At the transition-state theory on r2SCAN+rVV10 level, the reaction PH3(g) → PH2* + H* (dissociative adsorption; PH2 goes to the Ga atom and H to the P atom) at two bonded surface atoms (bare Ga and bare P) on clean (110) surface of In0.5Ga0.5P (slab model with a 1.36 nm² lateral cell) (remark: this method missed its lab check on barriers; one random arrangement of the alloy) shows a log10 of the rate of crossing the barrier in s⁻¹ (from the gas at 1 Torr, per free site, 400 °C) of -0.4, a log10 of the rate of crossing the barrier in s⁻¹ (from the gas at 1 Torr, per free site, 550 °C) of 0.2, a log10 of the rate of crossing the barrier in s⁻¹ (from the gas at 1 Torr, per free site, 700 °C) of 0.6, a log10 of the rate constant of crossing the barrier in s⁻¹ (from the adsorbed state, 400 °C) of 4.1, a log10 of the rate constant of crossing the barrier in s⁻¹ (from the adsorbed state, 550 °C) of 5.6 and a log10 of the rate constant of crossing the barrier in s⁻¹ (from the adsorbed state, 700 °C) of 6.6.

According to transition-state theory on r2SCAN+rVV10, the reaction O-H* + Si2H6 → O-SiH3* + SiH4 (first ligand exchange) on amorphous SiO2 with 4.1 OH per nm² (1.45 nm² cell) (remark: this method missed its lab check on barriers; one patch of a glass that a learned potential made) has a log10 of the rate of crossing the barrier in s⁻¹ (from the gas at 1 Torr, per free site, 100 °C) of -16.6, a log10 of the rate of crossing the barrier in s⁻¹ (from the gas at 1 Torr, per free site, 200 °C) of -12.8, a log10 of the rate of crossing the barrier in s⁻¹ (from the gas at 1 Torr, per free site, 300 °C) of -10.3, a log10 of the rate of crossing the barrier in s⁻¹ (from the gas at 1 Torr, per free site, 400 °C) of -8.6, a log10 of the rate constant of crossing the barrier in s⁻¹ (from the adsorbed state, 100 °C) of -12.3 and a log10 of the rate constant of crossing the barrier in s⁻¹ (from the adsorbed state, 200 °C) of -7.3.

At the transition-state theory on HSE06-D3(BJ)//r2SCAN+rVV10 with a ωB97M-V cluster correction level, the reaction NH3(g) → NH2* + H* (dissociative adsorption) at two bonded surface atoms (bare Si and bare Si) on H-terminated Si(110) except at the reaction site (slab model with a 1.25 nm² lateral cell) (remark: r2SCAN+rVV10 missed its lab check on barriers) shows a log10 of the rate of crossing the barrier in s⁻¹ (from the gas at 1 Torr, per free site, 600 °C) of 4.0, a log10 of the rate of crossing the barrier in s⁻¹ (from the gas at 1 Torr, per free site, 800 °C) of 3.7, a log10 of the rate of crossing the barrier in s⁻¹ (from the gas at 1 Torr, per free site, 1000 °C) of 3.6, a log10 of the rate constant of crossing the barrier in s⁻¹ (from the adsorbed state, 400 °C) of 4.6, a log10 of the rate constant of crossing the barrier in s⁻¹ (from the adsorbed state, 600 °C) of 6.5 and a log10 of the rate constant of crossing the barrier in s⁻¹ (from the adsorbed state, 800 °C) of 7.7.

At the transition-state theory on HSE06-D3(BJ)//r2SCAN+rVV10 with a CCSD(T) cluster correction level, the reaction SiH3CH3(g) → SiH2CH3* + H* (dissociative adsorption) at two bonded surface atoms (bare Ge and bare Ge) on H-terminated Ge(110) except at the reaction site (slab model with a 1.36 nm² lateral cell) (remark: r2SCAN+rVV10 missed its lab check on barriers) shows a log10 of the rate of crossing the barrier in s⁻¹ (from the gas at 1 Torr, per free site, 300 °C) of -2.4, a log10 of the rate of crossing the barrier in s⁻¹ (from the gas at 1 Torr, per free site, 400 °C) of -1.7, a log10 of the rate of crossing the barrier in s⁻¹ (from the gas at 1 Torr, per free site, 500 °C) of -1.2, a log10 of the rate constant of crossing the barrier in s⁻¹ (from the adsorbed state, 300 °C) of 4.7, a log10 of the rate constant of crossing the barrier in s⁻¹ (from the adsorbed state, 400 °C) of 5.8 and a log10 of the rate constant of crossing the barrier in s⁻¹ (from the adsorbed state, 500 °C) of 6.6.

According to transition-state theory on RPBE//r2SCAN+rVV10, the reaction Mo(CO)6 → Mo(CO)5* + CO* (dissociative adsorption) on pristine Al(111) surface (slab model with a 1.10 nm² lateral cell) (remark: r2SCAN+rVV10 missed its lab check on barriers) has a log10 of the rate of crossing the barrier in s⁻¹ (from the gas at 1 Torr, per free site, 100 °C) of -20.9, a log10 of the rate of crossing the barrier in s⁻¹ (from the gas at 1 Torr, per free site, 200 °C) of -16.4, a log10 of the rate of crossing the barrier in s⁻¹ (from the gas at 1 Torr, per free site, 300 °C) of -13.4 and a log10 of the rate of crossing the barrier in s⁻¹ (from the gas at 1 Torr, per free site, 400 °C) of -11.3.

At the transition-state theory on rev-vdW-DF2//r2SCAN+rVV10 level, the reaction H2(g) + Cl* → H* + HCl(g) (exchange with a surface group; the two bonds swap partners) at a surface C atom at a step's edge on 4H-SiC(0001) with bilayer-height steps and H termination away from the reaction site (H on an adjacent C, 2.62 nm² surface cell) (remark: not checked against measurements; other bonds change too) shows a log10 of the rate of crossing the barrier in s⁻¹ (from the gas at 1 Torr, per free site, 1100 °C) of -3.7, a log10 of the rate of crossing the barrier in s⁻¹ (from the gas at 1 Torr, per free site, 1350 °C) of -2.3 and a log10 of the rate of crossing the barrier in s⁻¹ (from the gas at 1 Torr, per free site, 1600 °C) of -1.3.

At the transition-state theory on rev-vdW-DF2//r2SCAN+rVV10 level, the etch step (*Si)2GeCl2 + Cl2(g) → (*Si)GeCl3 + *SiCl (Cl2 breaking the Ge-Si back bond; once the site has reacted with 1 Cl2) on (100)-(2×1) Si0.5Ge0.5 with one Cl on each dimer atom (site with one Ge atom initially bonded to two Cl (2.14, 2.24 Å) and two Si (2.37, 2.46 Å), 1.22 nm² surface cell) (remark: r2SCAN+rVV10 missed its lab check on barriers; a lower path may exist; includes the strain of a crowded layer; one random arrangement of the alloy) shows a log10 of the rate of crossing the barrier in s⁻¹ (from the gas at 1 Torr, per free site, 25 °C) of -4.0, a log10 of the rate of crossing the barrier in s⁻¹ (from the gas at 1 Torr, per free site, 250 °C) of -1.3, a log10 of the rate of crossing the barrier in s⁻¹ (from the gas at 1 Torr, per free site, 600 °C) of 0.2, a log10 of the rate constant of crossing the barrier in s⁻¹ (from the adsorbed state, 25 °C) of 2.9 and a log10 of the rate constant of crossing the barrier in s⁻¹ (from the adsorbed state, 250 °C) of 6.6.

According to transition-state theory on RPBE//r2SCAN+rVV10, the reaction N-SiH2(NEt2)* + NH2 → N-SiH(NEt2)* + NH3 (hydrogen abstraction by a radical; following N-H* + SiH2(NEt2)2 → N-SiH2(NEt2)* + HNEt2; the grafted Si is bonded to one NH of the surface) on β-Si3N4(0001) with 6.0 NH2 and 6.0 NH per nm² (1.50 nm² cell) (remark: not checked against measurements) has a log10 of the rate of crossing the barrier in s⁻¹ (from the gas at 1 Torr, per free site, 100 °C) of 3.9, a log10 of the rate of crossing the barrier in s⁻¹ (from the gas at 1 Torr, per free site, 200 °C) of 3.8, a log10 of the rate of crossing the barrier in s⁻¹ (from the gas at 1 Torr, per free site, 300 °C) of 3.8 and a log10 of the rate of crossing the barrier in s⁻¹ (from the gas at 1 Torr, per free site, 400 °C) of 3.8.

At the transition-state theory on r2SCAN+rVV10 level, the reaction NH2* + H2O2 → OOH* + NH3 (surface group's replacement) on amorphous Si2N2O with 1.7 NH2, 3.4 OH and 3.4 NH per nm² (slab model with a 1.18 nm² lateral cell) (remark: not checked against measurements; its edge-sharing tetrahedra may be unusually reactive; one patch of a glass that a learned potential made) shows a log10 of the rate of crossing the barrier in s⁻¹ (from the gas at 1 Torr, per free site, 100 °C) of 0.4, a log10 of the rate of crossing the barrier in s⁻¹ (from the gas at 1 Torr, per free site, 200 °C) of 0.2, a log10 of the rate of crossing the barrier in s⁻¹ (from the gas at 1 Torr, per free site, 300 °C) of 0.1, a log10 of the rate of crossing the barrier in s⁻¹ (from the gas at 1 Torr, per free site, 400 °C) of 0.1, a log10 of the rate constant of crossing the barrier in s⁻¹ (from the adsorbed state, 100 °C) of 2.0 and a log10 of the rate constant of crossing the barrier in s⁻¹ (from the adsorbed state, 200 °C) of 3.9.

At the transition-state theory on HSE06-D3(BJ)//r2SCAN+rVV10 level, the reaction GeH4(g) + Cl* → H* + GeH3Cl(g) (exchange with a surface group; the two bonds swap partners) at a surface Sn atom next to Ge on Ge(001)-2x1:Cl (slab model with a 2.56 nm² lateral cell) (remark: not checked against measurements) shows a log10 of the rate of crossing the barrier in s⁻¹ (from the gas at 1 Torr, per free site, 300 °C) of -7.3, a log10 of the rate of crossing the barrier in s⁻¹ (from the gas at 1 Torr, per free site, 400 °C) of -5.7, a log10 of the rate of crossing the barrier in s⁻¹ (from the gas at 1 Torr, per free site, 500 °C) of -4.6, a log10 of the rate constant of crossing the barrier in s⁻¹ (from the adsorbed state, 300 °C) of 0.8 and a log10 of the rate constant of crossing the barrier in s⁻¹ (from the adsorbed state, 400 °C) of 2.5.